Calculated properties

With DFT (LDA), we obtain for Nb2SrBaO6 [Fm-3m, cubic] (biaxially strained by +0.5% in the (001) plane) a mean density of states in a window of roughly ±0.2 eV centred on EF of 0.241 states/eV per atom, an energy difference ΔE with respect to the unstrained lattice of 0.901 meV atom⁻¹ and a ⟨σ∥⟩ (tension positive) of 2.141 GPa.
Calculations on TaMoSe4 [P-6m2] with rev-vdW-DF2 yield a mean density of states in a window of roughly ±0.2 eV centred on EF of 0.441 states/eV per atom.
With DFT-r2SCAN, we obtain for PtMnTe2 [Pmma, orthorhombic] (ε_[100] = +1%, uniaxial) (remark: doubtful: it relaxed to a cell whose proportions differ from the given one's by over 8%) a mean density of states in a window of roughly ±0.2 eV centred on EF of 0.544 states/eV per atom, a spin polarisation near the Fermi level of -6.40 %, a largest atomic spin magnetic moment of 4.248 μ_B, an energy difference ΔE with respect to the unstrained lattice of 0.085 meV atom⁻¹ and an applied uniaxial stress (σ > 0 for tension) of 0.188 GPa.
With MS2, we obtain for Pb2Co3 [R-3m, rhombohedral] a mean density of states in a window of roughly ±0.2 eV centred on EF of 0.430 states/eV per atom, a spin polarisation near the Fermi level of 3.15 % and a largest atomic spin magnetic moment of 1.546 μ_B.
With DFT-PBE, we obtain for Ga2NP [P3m1, trigonal] (constrained to the Ga2NAs lattice) a mean density of states in a window of roughly ±0.2 eV centred on EF of 0.101 states/eV per atom.
With WC, we obtain for W2MoHfSi5 [Cm] a mean density of states in a window of roughly ±0.2 eV centred on EF of 0.071 states/eV per atom.
With DFT-PBEsol, we obtain for L12 InAg3 a mean density of states in a window of roughly ±0.2 eV centred on EF of 0.290 states/eV per atom and an avg. Fermi velocity vF of 12.47 10⁵ m/s.
Calculations on BaSr3 [Fm-3m] with DFT-r2SCAN yield a mean density of states in a window of roughly ±0.2 eV centred on EF of 1.417 states/eV per atom, an avg. Fermi velocity vF of 2.572 10⁵ m/s, a VRH shear modulus G of 6.03 GPa, a Hill Young's modulus EH of 15.31 GPa, a c11 of 14.05 GPa and a c12 of 9.54 GPa.
Calculations on Zn2SrGe2 [I4/mmm, tetragonal] (+2% (001) biaxial strain, out-of-plane dimension fixed) with DFT-PBE yield a mean density of states in a window of roughly ±0.2 eV centred on EF of 0.244 states/eV per atom, an energy difference ΔE with respect to the unstrained lattice of 5.915 meV atom⁻¹ and a ⟨σ∥⟩ (tension positive) of 2.213 GPa.
Calculations on β1-V2H (+3% (001) biaxial strain, out-of-plane dimension fixed) with AM05 yield a mean density of states in a window of roughly ±0.2 eV centred on EF of 0.766 states/eV per atom and an avg. Fermi velocity vF of 3.179 10⁵ m/s.
Calculations on TaNbSi2 [Immm] with DFT-r2SCAN yield a mean density of states in a window of roughly ±0.2 eV centred on EF of 0.437 states/eV per atom and an avg. Fermi velocity vF of 8.034 10⁵ m/s.
Calculations on Hf3CeSi4 [Pm, monoclinic] (ε_[100] = -1%, uniaxial) with DFT-r2SCAN (remark: doubtful) yield a mean density of states in a window of roughly ±0.2 eV centred on EF of 0.563 states/eV per atom.
With DFT-PBE, we obtain for ordered Zr0.5Ti0.5N [R-3m, rhombohedral] a mean density of states in a window of roughly ±0.2 eV centred on EF of 0.409 states/eV per atom and an energy per atom referenced to the P3m1 structure of -1.66 meV atom⁻¹.
With WC, we obtain for GaZn3Ni3Sb [Amm2, orthorhombic] (biaxially strained by +1.2% in the (001) plane) a mean density of states in a window of roughly ±0.2 eV centred on EF of 0.406 states/eV per atom.
With DFT-PBEsol, we obtain for RhHfGe [P-62m, hexagonal] (biaxially strained by -3% in the (10-10) plane) a mean density of states in a window of roughly ±0.2 eV centred on EF of 0.702 states/eV per atom, an energy difference ΔE with respect to the unstrained lattice of 28.74 meV atom⁻¹ and a ⟨σ∥⟩ (tension positive) of -9.790 GPa.
Calculations on WNb2CN2 [P3m1, trigonal] (ε_[0001] = +0.8%, uniaxial) with DFT-PBEsol yield a mean density of states in a window of roughly ±0.2 eV centred on EF of 0.179 states/eV per atom.
Calculations on C15 Ni2La with WC yield a mean density of states in a window of roughly ±0.2 eV centred on EF of 0.574 states/eV per atom.
Calculations on NaCl-type LaTe with DFT-PBEsol yield a mean density of states in a window of roughly ±0.2 eV centred on EF of 0.678 states/eV per atom and an avg. Fermi velocity vF of 6.554 10⁵ m/s.
Calculations on NbTi3C2Si2 [Pmm2] with r²SCAN+rVV10 yield a mean density of states in a window of roughly ±0.2 eV centred on EF of 0.590 states/eV per atom.
Calculations on Ti2CSi [Pmc2_1, orthorhombic] with optB88-vdW (remark: doubtful) yield a mean density of states in a window of roughly ±0.2 eV centred on EF of 0.266 states/eV per atom.
With rVV10, we obtain for VWS3Se [P3m1, trigonal] a mean density of states in a window of roughly ±0.2 eV centred on EF of 0.241 states/eV per atom, a spin polarisation near the Fermi level of -34.62 % and a largest atomic spin magnetic moment of 0.758 μ_B.
With DFT-PBEsol, we obtain for As3Se2S [P-3m1, trigonal] a mean density of states in a window of roughly ±0.2 eV centred on EF of 0.544 states/eV per atom.
With DFT (LDA), we obtain for MoTaS2Se2 [P-6m2] (+1.5% shear strain between [11-20] and [1-100]) a mean density of states in a window of roughly ±0.2 eV centred on EF of 0.443 states/eV per atom.
With DFT-r2SCAN, we obtain for CrB-type VB [Cmcm, orthorhombic] a mean density of states in a window of roughly ±0.2 eV centred on EF of 0.282 states/eV per atom, an avg. Fermi velocity vF of 4.115 10⁵ m/s and a melting temperature Tm of 2983 K. Experiment gives it a melting point of 2570 °C, or 2843 K.